DFT results

At the PBEsol+SOC level, Mo2GaC [R-3m] shows a calculated band-gap energy of 0.0 eV. Measurements on Mo2GaC (MAX phase, P63/mmc) find a band gap of 0 eV (a metal, no gap).
At the DFT (PBEsol) level, CdI3 [C2] (+2.4% (100) biaxial strain) shows an orientationally averaged effective hole mass (harmonic average) of 1.401 m0, an optical transition energy (median) of 4.619 eV, a ΔE vs. the undeformed cell of 1.409 meV atom⁻¹ and an average in-plane stress (tensile positive) of 0.239 GPa.